DFT results

Boltzmann transport with scattering in proportion to the density of states (r²SCAN's bands fitted to HSE06's, with spin-orbit coupling) gives BiSb3Te6 (R3m, No. 160) (temperature: 300, bands: hse06, doping: 19) a Seebeck coefficient with 10¹⁹ electrons per cm³ at 300 K, with scattering in proportion to the density of states of -131 μV/K and a Seebeck coefficient with 10¹⁹ holes per cm³ at 300 K, with scattering in proportion to the density of states of 91 μV/K.